Ta at the Σ3 (111)[1-10] symmetric tilt grain boundary of bcc Mo, Γ = 1/0.69 atoms/nm² by RPBE (remark: the same calculation in r2SCAN missed its lab check) -> ΔE_seg for the most stable segregation site, bulk Mo substitutional reference (negative = attractive) 0.03 eV